Compound & Space group & Case & Functional & Defect formation energy [eV] \\
\hline
WMoS₄ & No. 187 & neutral vacancy on the S sublattice (VS) (next to 3 Mo), 24-atom supercell at -3% equibiaxial strain parallel to (0001), pure elements as reservoirs & PBE+D3(BJ) & 2.9 \\
monoclinic HfO₂ & No. 14 & neutral vacancy on the O sublattice (VO) (3-fold site), 24-atom supercell, Hf-rich conditions & PBE & 1.1 \\